Calculated properties

With binary-encounter-Bethe (BEB) theory on G0W0 levels//ωB97X-D3(BJ), we obtain for gaseous TaO(NH2)2 (name: diamidooxotantalum) (remark: not checked against measurements) an electron-impact ionization rate constant (Maxwellian EEDF, T$_e$ = 2 eV) of 6.1e-16 m³/s, an electron-impact ionization rate constant (Maxwellian EEDF, T$_e$ = 3 eV) of 3.8e-15 m³/s, an electron-impact ionization rate constant (Maxwellian EEDF, T$_e$ = 5 eV) of 2.1e-14 m³/s and an electron-impact ionization rate constant (Maxwellian EEDF, T$_e$ = 10 eV) of 9.5e-14 m³/s. With binary-encounter-Bethe (BEB) theory on G0W0 levels//ωB97X-D3(BJ), we obtain for gaseous GeMe2I (name: iododimethylgermanium) (remark: not checked against measurements) an electron-impact ionization rate constant (Maxwellian EEDF, T$_e$ = 2 eV) of 9.2e-16 m³/s, an electron-impact ionization rate constant (Maxwellian EEDF, T$_e$ = 3 eV) of 6e-15 m³/s, an electron-impact ionization rate constant (Maxwellian EEDF, T$_e$ = 5 eV) of 3.2e-14 m³/s and an electron-impact ionization rate constant (Maxwellian EEDF, T$_e$ = 10 eV) of 1.4e-13 m³/s. Calculations on gaseous BMe2(NMe3) (name: dimethyl(trimethylamine)boron) with binary-encounter-Bethe (BEB) theory on G0W0 levels//ωB97X-D3(BJ) (remark: not checked against measurements) yield an electron-impact ionization rate constant (Maxwellian EEDF, T$_e$ = 2 eV) of 2.4e-15 m³/s, an electron-impact ionization rate constant (Maxwellian EEDF, T$_e$ = 3 eV) of 9.4e-15 m³/s, an electron-impact ionization rate constant (Maxwellian EEDF, T$_e$ = 5 eV) of 3.9e-14 m³/s and an electron-impact ionization rate constant (Maxwellian EEDF, T$_e$ = 10 eV) of 1.7e-13 m³/s. With binary-encounter-Bethe (BEB) theory on G0W0 levels//ωB97X-D3(BJ), we obtain for gaseous Ti(vinyl)(NMe2)3 (name: tris(dimethylamido)(vinyl)titanium) (remark: not checked against measurements) an electron-impact ionization rate constant (Maxwellian EEDF, T$_e$ = 2 eV) of 1.5e-15 m³/s, an electron-impact ionization rate constant (Maxwellian EEDF, T$_e$ = 3 eV) of 1e-14 m³/s, an electron-impact ionization rate constant (Maxwellian EEDF, T$_e$ = 5 eV) of 5.6e-14 m³/s and an electron-impact ionization rate constant (Maxwellian EEDF, T$_e$ = 10 eV) of 2.7e-13 m³/s.